First-principles data

At the DD-PBE0 on HSE06 geometries level, the zirconium–scandium complex (ZrAl–ScAl) in wurtzite aluminum nitride (No. 186) (charge -1, spin 1, about Cs symmetry, nucleus: Al with 4 N at 1.87 to 1.88 Å, 2.89 Å from the atom with the most spin, mean of 2 alike) (remark: the isotropic part lacks core polarization) shows an isotropic component of the aluminum-27 hyperfine interaction of 3.60 MHz and a b(²⁷Al) = (A∥ − A_iso)/2 of 0.79 MHz.
At the PBEsol on HSE06 geometries level, the vacancy–yttrium complex (VAl–YAl) in corundum (aluminium oxide) (charge 0, spin 1/2, about C1 symmetry, nucleus: Al with 6 O at 1.82 to 2.00 Å, 1.87 Å from the atom with the most spin) (remark: a lower, rearranged state exists; the isotropic part lacks core polarization) shows an isotropic component of the aluminum-27 hyperfine interaction of -18.7 MHz and a b(²⁷Al) = (A∥ − A_iso)/2 of 0.90 MHz.